Calculated properties

Q: What does r²SCAN give for Ba2YNiPO3 (#129)?
A: The net magnetization is 0.0 μ_B/atom.

Task: estimate the r²SCAN result for Y3InO (#221).
Answer: net magnetization 0.0 μ_B/atom

Task: estimate the r2SCAN+rVV10 result for Ag8MnSb7S8 (#1) (remark: the magnetic order is undecided).
Answer: net magnetization 0.2 μ_B/atom

Task: estimate the r2SCAN+rVV10 result for CsSbTe2 (#166).
Answer: net magnetization 0.0 μ_B/atom

Q: What does r²SCAN give for Ca15HgAl24O52 (#160)?
A: The net magnetization is 0.0 μ_B/atom.

Task: estimate the r²SCAN result for La28FePd11 (#8).
Answer: net magnetization 0.0 μ_B/atom

Q: What does r²SCAN give for Zr4BN2 (Cmcm)?
A: The net magnetization is 0.0 μ_B/atom.

Task: estimate the r2SCAN+rVV10 result for MgTiPt2 (#225).
Answer: net magnetization 0.0 μ_B/atom

Q: What does r²SCAN give for GdNi2Al3 (#191) (remark: the magnetic order is undecided)?
A: The net magnetization is 0.4 μ_B/atom.

Q: What does HSEsol give for Al32Ge16Te15S (#81)?
A: The net magnetization is 0.0 μ_B/atom.

Task: estimate the rev-vdW-DF2 result for Zr8WMo15O64 (#8).
Answer: net magnetization 0.0 μ_B/atom

Q: What does r²SCAN give for LiNbO3 (#62)?
A: The net magnetization is 0.0 μ_B/atom.